DFT results

the Zn2ZrMg (110) surface (Fm-3m, no. 225) (slab thickness = 11.5 Å) was studied in GAM, where its calculated energy band gap equals 0.00 eV. Within r²SCAN+SOC, MgY2S3 (I4/mmm) is found to have a calculated energy band gap of 0.00 eV. Within HISS+SOC, Cd2HgSSe2 (Cmc21) is found to have a calculated energy band gap of 1.46 eV. the AlLiRb2F6 (11-20) surface (P-3m1, no. 164) (slab thickness = 5.9 Å) was studied in PBEsol, where its calculated energy band gap equals 5.83 eV.